Relaxed structures from a DFT study of the reaction MoO2I2* → MoOI2* + O* on Mo(110) precovered with 5.3 I per nm²

They can include metastable forms and reference structures, such as a clean host or a free molecule. Learned potentials proposed many of the starting structures, and made any amorphous part.

A slab (I6Mo64), relaxed in rev-vdW-DF2 with the first 32 atoms held:
70
Lattice="10.9074 0 0 -3.6358 10.2836 0 0 0 25" pbc="T T F"
Mo 0 0 6
Mo 2.727 0 6
Mo 5.454 0 6
Mo 8.181 0 6
Mo -0.909 2.571 6
Mo 1.818 2.571 6
Mo 4.545 2.571 6
Mo 7.272 2.571 6
Mo -1.818 5.142 6
Mo 0.909 5.142 6
Mo 3.636 5.142 6
Mo 6.363 5.142 6
Mo -2.727 7.713 6
Mo 0 7.713 6
Mo 2.727 7.713 6
Mo 5.454 7.713 6
Mo 0.909 1.285 8.226
Mo 3.636 1.285 8.226
Mo 6.363 1.285 8.226
Mo 9.089 1.285 8.226
Mo 0 3.856 8.226
Mo 2.727 3.856 8.226
Mo 5.454 3.856 8.226
Mo 8.181 3.856 8.226
Mo -0.909 6.427 8.226
Mo 1.818 6.427 8.226
Mo 4.545 6.427 8.226
Mo 7.272 6.427 8.226
Mo -1.818 8.998 8.226
Mo 0.909 8.998 8.226
Mo 3.636 8.998 8.226
Mo 6.363 8.998 8.226
Mo -0.91 2.577 10.448
Mo 4.54 2.593 10.45
Mo 7.27 2.554 10.429
Mo 0.915 5.126 10.443
Mo 8.166 7.701 10.432
Mo 8.191 0.001 10.459
Mo 1.813 2.567 10.479
Mo -1.817 5.137 10.453
Mo 3.641 5.145 10.478
Mo 6.363 5.146 10.47
Mo 0.013 7.727 10.457
Mo 2.721 7.716 10.477
Mo 5.449 7.731 10.467
Mo -0.905 10.279 10.458
Mo 1.826 10.274 10.488
Mo 7.27 10.28 10.461
Mo 0.915 1.322 12.629
Mo 3.67 1.27 12.592
Mo 6.337 1.304 12.605
Mo 9.037 1.323 12.598
Mo 5.526 3.786 12.598
Mo 8.2 3.84 12.64
Mo -0.016 3.888 12.593
Mo -0.912 6.396 12.593
Mo 1.775 6.433 12.59
Mo 4.571 6.386 12.645
Mo 7.213 6.48 12.624
Mo -1.836 9.026 12.584
Mo 6.441 8.957 12.639
Mo 2.736 3.857 12.727
Mo 0.91 9.004 12.735
Mo 3.638 9.008 12.692
I 8.545 5.548 14.927
I -0.705 10.072 14.926
I 0.967 3.059 15.021
I 4.499 4.692 14.984
I 2.245 7.803 14.975
I 5.352 10.062 14.957
